compound, symmetry, theory, result
Mg14FeVO16, Pmmm, r2SCAN+U shifted to the HSE06 gap, "refractive index na at 589 nm 1.79; refractive index nb at 589 nm 1.83; n (E ∥ c, λ = 589 nm) 1.77"
Gd3MgAlS7, "P6_3, no. 173", r2SCAN shifted to the HSE06 gap, "real part of the refractive index at 589 nm with the electric field perpendicular to c 2.48; n (E ∥ c, λ = 589 nm) 2.47"
Cs4Ho3ErSe8, "R-3m, no. 166", r2SCAN+rVV10 shifted to the HSE06 gap, "real part of the refractive index at 589 nm with the electric field perpendicular to c 2.46; n (E ∥ c, λ = 589 nm) 2.37"
CuCd2InS4, "I-42m, no. 121", r2SCAN shifted to the HSE06 gap, "real part of the refractive index at 589 nm with the electric field perpendicular to c 2.68; n (E ∥ c, λ = 589 nm) 2.57"
KLiIn2Br8, "I-4m2, no. 119", r2SCAN+rVV10 shifted to the HSE06 gap, "real part of the refractive index at 589 nm with the electric field perpendicular to c 1.78; n (E ∥ c, λ = 589 nm) 1.90"
MoF5, C2/c, r2SCAN+U+rVV10 shifted to the HSE06 gap, RI at 589 nm (43° from the c axis) 1.75; refractive index nb at 589 nm 1.80; refractive index n at 26° from [100] (λ = 589 nm) 1.84
CaBi2O4, C2/m, r2SCAN shifted to the HSE06 gap, "refractive index at 589 nm normal to the bc plane 2.13; n (E ∥ c, λ = 589 nm) 2.27; refractive index nb at 589 nm 2.29"
Tl4USe4, "C2/m, no. 12", r2SCAN+rVV10 shifted to the HSE06 gap, "refractive index n at 10° from [100] (λ = 589 nm) 3.08; refractive index nb at 589 nm 3.10; refractive index (589 nm, nearly ⊥ ab plane) 3.13"
FeTa3(PO4)6, "R3, no. 146", r2SCAN+U shifted to the HSE06 gap, "real part of the refractive index at 589 nm with the electric field perpendicular to c 1.76; n (E ∥ c, λ = 589 nm) 1.75"
K2OsBr6 (dipotassium hexabromoosmate), "I4/mmm, no. 139", r2SCAN+rVV10 shifted to the HSE06 gap, "real part of the refractive index at 589 nm with the electric field perpendicular to c 2.27; n (E ∥ c, λ = 589 nm) 2.57"
FeGaCl5, C2/c, r2SCAN+U+rVV10 shifted to the HSE06 gap, refractive index at 589 nm nearly normal to the bc plane 1.81; refractive index nb at 589 nm 1.83; RI at 589 nm (9° from the c axis) 1.87
Mg3HfZr2N6, "C2/m, no. 12", r2SCAN shifted to the HSE06 gap, RI at 589 nm (36° from the c axis) 2.68; refractive index nb at 589 nm 2.92; refractive index n at 48° from [100] (λ = 589 nm) 2.93
C20H15ClN2O, "P-1, no. 2", r2SCAN+rVV10 shifted to the HSE06 gap, RI at 589 nm (44° from the c axis) 1.68; refractive index n at 17° from [100] (λ = 589 nm) 2.28; RI at 589 nm (vibration direction 34° from b) 2.30
Ba2ZrW2N6, R-3m, r2SCAN shifted to the HSE06 gap, "real part of the refractive index at 589 nm with the electric field perpendicular to c 2.85; n (E ∥ c, λ = 589 nm) 2.63"
Sb2OSe2, "C2/m, no. 12", r2SCAN+rVV10 shifted to the HSE06 gap, refractive index n at 15° from [100] (λ = 589 nm) 3.54; RI at 589 nm (28° from the c axis) 3.96; refractive index nb at 589 nm 4.11
Mg3MnN3, "Cmcm, no. 63", r2SCAN shifted to the HSE06 gap, "refractive index na at 589 nm 3.08; refractive index nb at 589 nm 2.75; n (E ∥ c, λ = 589 nm) 2.58"
Lu2Ti2O7 (lutetium dititanate), "C2/m, no. 12", r2SCAN shifted to the HSE06 gap, RI at 589 nm (27° from the c axis) 1.97; refractive index nb at 589 nm 1.98; refractive index n at 16° from [100] (λ = 589 nm) 2.00
Ni2(O3)(SO4), "Pmn2_1, no. 31", r2SCAN+U shifted to the HSE06 gap, "refractive index na at 589 nm 1.99; refractive index nb at 589 nm 1.83; n (E ∥ c, λ = 589 nm) 1.86"
Na4PbS4, "P-42_1c, no. 114", r2SCAN shifted to the HSE06 gap, "real part of the refractive index at 589 nm with the electric field perpendicular to c 2.36; n (E ∥ c, λ = 589 nm) 2.42"
Hf7SiO16, P-1, r2SCAN shifted to the HSE06 gap, RI at 589 nm (vibration direction 43° from b) 2.02; RI at 589 nm (17° from the c axis) 2.08; refractive index n at 48° from [100] (λ = 589 nm) 2.09
FrLiI2, "P4/nmm, no. 129", r2SCAN+rVV10 shifted to the HSE06 gap, "real part of the refractive index at 589 nm with the electric field perpendicular to c 1.89; n (E ∥ c, λ = 589 nm) 1.87"
C25H35NO4, "P1, no. 1", r2SCAN+rVV10 shifted to the HSE06 gap, refractive index n at 19° from [100] (λ = 589 nm) 1.61; RI at 589 nm (32° from the c axis) 1.67; RI at 589 nm (vibration direction 37° from b) 1.78
C16H16ClNO4, Cc, r2SCAN+rVV10 shifted to the HSE06 gap, refractive index n at 13° from [100] (λ = 589 nm) 1.63; RI at 589 nm (34° from the c axis) 1.84; refractive index nb at 589 nm 1.95
SrAgInF6, "P4_2nm, no. 102", r2SCAN shifted to the HSE06 gap, "real part of the refractive index at 589 nm with the electric field perpendicular to c 1.48; n (E ∥ c, λ = 589 nm) 1.50"
Ac6OsO12, "R-3, no. 148", r2SCAN shifted to the HSE06 gap, "real part of the refractive index at 589 nm with the electric field perpendicular to c 2.17; n (E ∥ c, λ = 589 nm) 2.10"
KCuUS4, "P-1, no. 2", r2SCAN shifted to the HSE06 gap, RI at 589 nm (vibration direction 29° from b) 2.77; RI at 589 nm (10° from the c axis) 3.56; refractive index n at 11° from [100] (λ = 589 nm) 3.72
CsCuCl2F, "Fmmm, no. 69", r2SCAN+rVV10 shifted to the HSE06 gap, "refractive index na at 589 nm 2.79; refractive index nb at 589 nm 2.25; n (E ∥ c, λ = 589 nm) 1.69"
C6H8CdCl2N2, "P2_1/m, no. 11", r2SCAN+rVV10 shifted to the HSE06 gap, refractive index n at 30° from [100] (λ = 589 nm) 1.64; refractive index nb at 589 nm 1.91; RI at 589 nm (12° from the c axis) 1.95
C3H3KO3 (potassium pyruvate), "P2_1/c, no. 14", r2SCAN+rVV10 shifted to the HSE06 gap, refractive index n at 35° from [100] (λ = 589 nm) 1.46; RI at 589 nm (41° from the c axis) 1.53; refractive index nb at 589 nm 1.65
RaGdAgSe3, "Cmcm, no. 63", r2SCAN+rVV10 shifted to the HSE06 gap, "refractive index na at 589 nm 2.80; refractive index nb at 589 nm 2.70; n (E ∥ c, λ = 589 nm) 2.78"
rhombohedral C3H9In, -, r2SCAN+rVV10 shifted to the HSE06 gap, "real part of the refractive index at 589 nm with the electric field perpendicular to c 1.68; n (E ∥ c, λ = 589 nm) 1.67"
Sr2SiS4, "Pnma, no. 62", r2SCAN shifted to the HSE06 gap, "refractive index na at 589 nm 2.27; refractive index nb at 589 nm 2.25; n (E ∥ c, λ = 589 nm) 2.20"